- C10H16CdN6NiO2 (C2/c, monoclinic): r²SCAN+rVV10 shifted to the HSE06 gap photon energy at which the direct absorption coefficient reaches 1 μm⁻¹ 5.23 eV, theoretical offset of the absorption onset above the band gap 0.00 eV, photon energy at which the direct absorption coefficient reaches 10 μm⁻¹ 5.26 eV, direct contribution to the absorption coefficient at 589 nm 0.00 per μm, theoretical maximum power conversion efficiency of a 0.5 μm thick solar cell from direct absorption 0.0 %